BiCa2F [P21/c, #14], vacant Bi site by r²SCAN+rVV10 with HSE06 band edges => (2+/1+) CTL above the VBM 0.44 eV, (2+/1+) CTL below the CBM 1.12 eV, (1+/0) CTL above the VBM 1.30 eV, (1+/0) CTL below the CBM 0.26 eV